With r2SCAN, we obtain for La4CoNi3O10 (P-1) (remark: doubtful: the cells may be in different spin or electronic states, so their differences needn't come from the stated change) an energy of mixing from La2Ni2O5 and La2Co2O5 in the C2/c structure of 1.052 meV/atom.